iridium (100) surface, bare before adsorption, with 10.2 × 10¹⁴ O atoms/cm² adsorbed, 1.18 nm² cell | r²SCAN+rVV10 (remark: a rebuilt layer, which a real surface needn't reach; from a provisional projection) | ⟨ICOHP⟩ of intact Ir–Ir back bonds, before modification, surface Ir sites taking up 2 added O -1.62 eV | average back-bond ICOHP to Ir after surface modification (unbroken bonds, surface Ir with 2 added O) -1.32 eV